Task: estimate the ωB97M-V/SMD//B3LYP-D4 with 12 explicit outer waters result for the formation of [Hf(C₉H₆NO)(OH)₅]²⁻ from [Hf(OH)₆]²⁻ and C₉H₇NO in aqueous solution with release of H₂O (ligand, in any protonation state: 8-hydroxyquinolinate) (remark: not checked against measurements, and ωB97M-V/SMD's mean absolute error on binding constants is 2.5 log units; a structure keeps a stray imaginary mode).
Answer: logarithmic equilibrium constant log K at 25 °C 8.2 and Δ_rG° at 25 °C -47.0 kJ mol⁻¹

Task: estimate the PBE0-D3(BJ)/SMD//B3LYP-D4 with no outer waters result for the aqueous ligand substitution [MoO₂(C₂O₄)(OH)(H₂O)]⁻ + C₂H₂O₄ → [MoO₂(C₂H₂O₄)(C₂O₄)(OH)]⁻ + H₂O (ligand, in any protonation state: oxalate) (remark: not checked against measurements, and ωB97M-V/SMD's mean absolute error on binding constants is 9.3 log units).
Answer: logarithmic equilibrium constant log K at 25 °C -1.6